A Zn atom (neighbours O at 1.92, 2.12, 2.23 and 2.32 Å; H at 1.66 Å; nearest metal Ga at 2.90 Å; 1.66 Å from the defect) at interstitial H (charge -1; as H on metal; nearest metals Zn at 1.7 Å, Ga at 1.7 Å, Ga at 3.2 Å, Ga at 3.3 Å and Ga at 3.4 Å) in Ga-Zn-O in the amorphous phase (Ga:Zn at. ratio 2:1) was studied in r2SCAN (remark: not checked against measurements; a learned potential made the glass; usually not the lowest form at this charge; includes a lasting rearrangement of the glass; without the cell's charged background, about 0.2 eV higher per unit of positive charge; with the core hole its sign may differ), where its ΔE$_B$(Zn 1s, initial state) with respect to the pristine-film Zn average equals 0.57 eV and its Zn 1s binding energy shift in the initial-state approximation, relative to the same atom without the defect equals 0.15 eV.

Within r2SCAN, Ta on Hf's site next to a vacancy of Hf in HfZrO4 (Pc) (an ordered alloy, in its lowest form at each charge) (remark: not checked against measurements) is found to have a lowest principal value of the elastic dipole tensor for q = -1, E$_F$ = E$_{VBM}$ (positive = expansive) of -7.3 eV, an intermediate principal value of the elastic dipole tensor (positive = expansive) for charge state -1, Fermi level at the VBM of 0.3 eV and a largest principal value of the elastic dipole tensor in charge state -1 with the Fermi level at the VBM (positive for lattice expansion) of 7.1 eV.

Within HSE06, the $\mathrm{Va_{Ge}}$-$\mathrm{S_{Ge}}$ associate in diamond-cubic germanium (Fd$\bar{3}$m) (at the measured lattice, charge +1, spin 1/2, about Cs symmetry, nucleus: S with 3 Ge at 2.41 Å, part of the defect, 3.95 Å from the atom with the most spin) (remark: probably depends on the cell's size; sensitive to the k-mesh; the isotropic part lacks core polarization) is found to have an isotropic hyperfine parameter a for ³³S of -0.96 MHz and an anisotropic ³³S hyperfine parameter b (A∥ = a + 2b) of 0.13 MHz.

Within HSE06, the $\mathrm{Va_{O}}$-$\mathrm{Ti_{Zr}}$ associate in baddeleyite (zirconium dioxide) (charge +1, spin 1/2, on the O site with 3 Zr at a mean 2.09 Å, about C1 symmetry, nucleus: Zr with 6 O at 2.00 to 2.25 Å, 3.59 Å from the atom with the most spin) is found to have a net spin within the atom's Voronoi cell of 0.017 electrons, an integrated s spin density inside the atomic PAW sphere of 0.001 electrons and an atomic d spin population ρ$_d$ (PAW sphere) of 0.009 electrons.